* S atom loss from gaseous H2CS to form CH2: PBE0-D3(BJ)//ωB97X-D3(BJ) (remark: not checked against measurements) bond dissociation energy at 0 K 5.47 eV
* F atom loss from gaseous GeF2Br to form GeFBr: ωB97M-V//ωB97X-D3(BJ) (remark: not checked against measurements) bond dissociation energy at 0 K 3.06 eV